Calculated properties

Crystal & Space group & Case & Theory & Remark & Result & measured \\
\hline
MnCo2Ge & Fm-3m & -0.8% biaxial strain in the (001) plane & HSE06 hybrid DFT & - & density of states within about 0.2 eV of the Fermi level 0.356 states/eV per atom; spin polarisation near the Fermi level -5.68 %; largest spin moment on one atom 3.583 μB & unstrained MnCo2Ge (Fm-3m): ordered moment = 3.61 μB (for Mn, spin moment, neutron scattering) \\
Ru-Al compound Ru2Al3 & I4/mmm & external pressure of 2.5 GPa & DFT-LDA & - & density of states within about 0.2 eV of the Fermi level 0.264 states/eV per atom & - \\
La-Pd compound LaPd & P63/mmc & - & HSE06 hybrid DFT & - & density of states within about 0.2 eV of the Fermi level 0.575 states/eV per atom; mean Fermi velocity 5.296 10⁵ m/s & - \\
Ag-Cu-Al compound Ag2Cu2Al & Imm2 & uniaxially strained by -1% along [100] & r2SCAN meta-GGA & - & density of states within about 0.2 eV of the Fermi level 0.258 states/eV per atom; uniaxial stress, positive in tension -0.593 GPa & - \\
Cr-In compound CrIn & P4/nmm & - & DFT (PBEsol) & not the ground state; doubtful & density of states within about 0.2 eV of the Fermi level 1.023 states/eV per atom; mean Fermi velocity 3.365 10⁵ m/s & - \\
ZrHf3CN2 & R3m & uniaxially strained by +3% along [11-20] & DFT (PBEsol) & - & density of states within about 0.2 eV of the Fermi level 0.427 states/eV per atom; energy relative to the unstrained cell 7.393 meV/atom; uniaxial stress, positive in tension 7.920 GPa & - \\
ordered Mg0.5Cd0.5CoNiIn & P-4m2 & external pressure of 8 GPa & MS-PBEl & - & density of states within about 0.2 eV of the Fermi level 0.474 states/eV per atom; spin polarisation near the Fermi level -14.74 %; largest spin moment on one atom 1.306 μB & - \\
SnNi3S4 & P-43m & - & TASK & - & density of states within about 0.2 eV of the Fermi level 0.832 states/eV per atom & - \\
Sc2N3 (scandium nitride) & P-3m1 & lattice parameters set to U2N3 values & r²SCAN+SOC & - & density of states within about 0.2 eV of the Fermi level 0.951 states/eV per atom & - \\
Mo-Ni compound Mo2Ni & I4/mcm & (001) in-plane biaxial strain of +0.8% & DFT-LDA & - & density of states within about 0.2 eV of the Fermi level 1.067 states/eV per atom & - \\
MnAl (manganese aluminum) & Pm-3m & uniaxially strained by -1.5% along [111] & WC & - & density of states within about 0.2 eV of the Fermi level 1.019 states/eV per atom; mean Fermi velocity 2.680 10⁵ m/s; spin polarisation near the Fermi level -82.61 %; largest spin moment on one atom 1.806 μB; energy relative to the unstrained cell 2.392 meV/atom; uniaxial stress, positive in tension -4.223 GPa & unstrained MnAl (τ, P4/mmm): ordered moment = 1.94 μB (for Mn) \\
Mn2IrN & P-6m2 & - & r²SCAN+rVV10 & doubtful: a missing or small moment may come from starting with too little spin, or none & density of states within about 0.2 eV of the Fermi level 1.012 states/eV per atom; mean Fermi velocity 3.101 10⁵ m/s & - \\
TlInSe & C2/m & +0.5% biaxial strain in the (001) plane & TM & - & density of states within about 0.2 eV of the Fermi level 0.201 states/eV per atom & - \\
GaInNSb & P3m1 & - & DFT (PBEsol) & doubtful: the k-mesh, or the interpolation on it, may be too coarse & density of states within about 0.2 eV of the Fermi level 0.293 states/eV per atom & - \\
LiYbAg2Sb2 (lithium ytterbium silver antimonide) & P-3m1 & - & DFT (PBEsol) & doubtful: the average over energy may be far from the value at the Fermi level itself, and can even change the other way & density of states within about 0.2 eV of the Fermi level 1.070 states/eV per atom & - \\
Cr-Pt compound CrPt5 & P4/mmm & +1% (001) biaxial strain, out-of-plane dimension fixed & r2SCAN meta-GGA & doubtful: the run may have ended in a false, metastable or unconverged electronic or spin state & density of states within about 0.2 eV of the Fermi level 1.241 states/eV per atom; largest spin moment on one atom 0.006 μB & - \\
NbSnS4 (niobium tin sulfide) & P2/m & lattice parameters set to NbPtS4 values & HSE06+D3(BJ) & - & density of states within about 0.2 eV of the Fermi level 0.295 states/eV per atom & - \\
ordered Tl2S0.5Se0.5 & C2/m & (010) in-plane biaxial strain of -1.6% & r2SCAN meta-GGA & - & density of states within about 0.2 eV of the Fermi level 0.062 states/eV per atom & - \\
Mo-Cr compound Mo5Cr & C2/m & uniaxially strained by -1% along [010] & DFT (PBEsol) & - & density of states within about 0.2 eV of the Fermi level 0.650 states/eV per atom; energy relative to the unstrained cell 2.003 meV/atom; uniaxial stress, positive in tension -4.148 GPa & - \\
CoSnO3 (cobalt metastannate) & R-3 & -3% [0001] uniaxial strain, lateral dimensions fixed & DFT-LDA & - & density of states within about 0.2 eV of the Fermi level 0.886 states/eV per atom; spin polarisation near the Fermi level -99.79 %; largest spin moment on one atom 2.536 μB & - \\
Y-Ru-Ag compound Y2Ru3Ag & R-3m & - & BEEF-vdW & - & density of states within about 0.2 eV of the Fermi level 1.202 states/eV per atom & - \\
CaCuZn2Se4 & I-42m & - & TASK & - & density of states within about 0.2 eV of the Fermi level 0.984 states/eV per atom & - \\
PbSiP2 & I-42d & on the lattice of CdSiP2 & DFT (PBEsol) & - & density of states within about 0.2 eV of the Fermi level 0.302 states/eV per atom & - \\
Ti-Nb-Mo-Ni compound Ti4NbMoNi2 & P4/mmm & - & r²SCAN+rVV10 & - & density of states within about 0.2 eV of the Fermi level 0.950 states/eV per atom & - \\